Simulation summary

PBE+D3(BJ) gives HfSSe (space group P3m1, No. 156) (+2% strain along [11-20], no Poisson relaxation) an energy relative to the unstrained cell of 3.090 meV/atom and a uniaxial stress, positive in tension of 2.503 GPa. revPBE+D3(BJ) gives selenium (Se) (space group P3_121, No. 152) (-2.25% isotropic strain within the (0001) plane) an energy relative to the unstrained cell of 2.222 meV/atom and a mean in-plane stress, positive in tension of -1.101 GPa. PET-OMat-S (machine-learned potential) gives Al4HfZrC5 (space group R3m) (+1.5% biaxial strain in the (0001) plane) an energy relative to the unstrained cell of 7.341 meV/atom and a mean in-plane stress, positive in tension of 6.322 GPa. r2SCAN meta-GGA predicts that ordered Ge1.5Si1.5N4 (space group P-6, No. 174) (+2% isotropic strain within the (0001) plane) has an energy relative to the unstrained cell of 13.97 meV/atom and a mean in-plane stress, positive in tension of 9.667 GPa. GGA-PBEsol predicts that BiCuOSe (space group P4/nmm, No. 129) (-2% isotropic strain within the (110) plane) has an energy relative to the unstrained cell of 6.518 meV/atom and a mean in-plane stress, positive in tension of -3.034 GPa. PBEsol+D3(BJ) gives Al3NSb2 (space group P3m1) (-3.6% biaxial strain in the (0001) plane) (remark: doubtful: it includes the strain energy of another functional's geometry) an energy relative to the unstrained cell of -12.59 meV/atom. DFT-LDA predicts that PtSnTe4 (space group P2/m, No. 10) (-2% isotropic strain within the (010) plane) has an energy relative to the unstrained cell of 8.029 meV/atom and a mean in-plane stress, positive in tension of -2.552 GPa. SevenNet-l3i5 (machine-learned potential) gives TaTe8V (space group P422, No. 89) (+2.4% isotropic strain within the (110) plane) an energy relative to the unstrained cell of 3.793 meV/atom and a mean in-plane stress, positive in tension of 0.758 GPa. PET-OMat-S (machine-learned potential) gives SrFePt (space group Imma) (-2.4% uniaxial strain along [100]) an energy relative to the unstrained cell of 3.721 meV/atom and a uniaxial stress, positive in tension of -2.505 GPa. PET-MAD-S 1.6 (machine-learned potential) predicts that O6SnSr2Ti (space group Fm-3m, No. 225) ((001) plane strained biaxially by +2%, remaining dimensions unchanged) has an energy relative to the unstrained cell of 12.25 meV/atom and a mean in-plane stress, positive in tension of 7.362 GPa. PET-OMAD-S+D3(BJ) (machine-learned potential) gives 3R-molybdenum disulfide (space group R3m, No. 160) (uniaxial [11-20] strain of +0.8%) an energy relative to the unstrained cell of 0.661 meV/atom and a uniaxial stress, positive in tension of 1.708 GPa. GGA-PBEsol gives PbSeSnTe (space group P4/mmm, No. 123) (+2.4% [110]/[001] shear strain) an energy relative to the unstrained cell of 0.847 meV/atom and a shear stress of 0.377 GPa. Buckingham (force field) gives titanium dioxide (TiO2) (space group P6_422, No. 181) (-3% isotropic strain within the (0001) plane) an energy relative to the unstrained cell of 4.436 meV/atom and a mean in-plane stress, positive in tension of -1.100 GPa. PET-MAD-S 1.6 (machine-learned potential) gives ordered AlW0.5Mo0.5 (space group C2/m, No. 12) (-2% isotropic strain within the (001) plane) an energy relative to the unstrained cell of 15.44 meV/atom and a mean in-plane stress, positive in tension of -8.326 GPa. PET-MAD-S 1.6 (machine-learned potential) gives B2 NiAl (space group Pm-3m) (+1.6% biaxial strain in the (110) plane, other dimensions held) an energy relative to the unstrained cell of 6.290 meV/atom and a mean in-plane stress, positive in tension of 5.162 GPa. PET-OMAD-S (machine-learned potential) predicts that rock-salt PbTe (space group Fm-3m) (-2% uniaxial strain along [001]) has an energy relative to the unstrained cell of 5.405 meV/atom and a uniaxial stress, positive in tension of -2.725 GPa. PET-MAD-S 1.6 (machine-learned potential) gives LaPd5 (space group P6/mmm, No. 191) (+3% isotropic strain within the (0001) plane) an energy relative to the unstrained cell of 21.38 meV/atom and a mean in-plane stress, positive in tension of 5.856 GPa. PET-OMAD-S (machine-learned potential) predicts that CdZn2O3 (space group P63mc) (+1.6% uniaxial strain along [0001]) has an energy relative to the unstrained cell of 1.395 meV/atom and a uniaxial stress, positive in tension of 2.202 GPa. DFT-LDA predicts that hexagonal lanthanum chloride (-2.4% isotropic strain within the (0001) plane) has an energy relative to the unstrained cell of 4.589 meV/atom and a mean in-plane stress, positive in tension of -1.240 GPa. MACE-MPA-0 (machine-learned potential) predicts that Co3RuSi4 (space group R3, No. 146) ((0001) plane strained biaxially by +2%, remaining dimensions unchanged) has an energy relative to the unstrained cell of 13.59 meV/atom and a mean in-plane stress, positive in tension of 8.917 GPa. GGA-PBEsol predicts that tantalum pentoxide (Ta2O5) (space group C2/m, No. 12) (uniaxial [010] strain of +1.6%) has an energy relative to the unstrained cell of 1.233 meV/atom and a uniaxial stress, positive in tension of 1.026 GPa. PET-OMAD-S (machine-learned potential) gives Ag9AuIn2 (space group Cmmm, No. 65) (+2.4% isotropic strain within the (001) plane) an energy relative to the unstrained cell of 5.233 meV/atom and a mean in-plane stress, positive in tension of 1.688 GPa. GGA-PBEsol predicts that a two-dimensional (2D) nanosheet of ordered GaSe0.5S0.5 (+4.5% equibiaxial in-plane strain) has an energy relative to the unstrained cell of 32.04 meV/atom and a mean in-plane stress, positive in tension of 3.682 N/m. SevenNet-0 (machine-learned potential) predicts that sodium lanthanum titanate (NaLaTi2O6) (space group I-42m, No. 121) (+1.5% [110]/[001] shear strain) has an energy relative to the unstrained cell of -1.919 meV/atom and a shear stress of 1.015 GPa.